According to HSE, substitutional vanadium on the tantalum site in LiNbO3-type lithium tantalate has a V–O nearest-neighbour bond length for charge 0 of 1.71 angstrom, a distance of the V atom from the lattice site, charge 0 of 0.13 angstrom, a V–O nearest-neighbour bond length for charge -1 of 1.74 angstrom, a distance of the V atom from the lattice site, charge -1 of 0.07 angstrom, a V–O nearest-neighbour bond length for charge -2 of 1.97 angstrom and a distance of the V atom from the lattice site, charge -2 of 0.05 angstrom.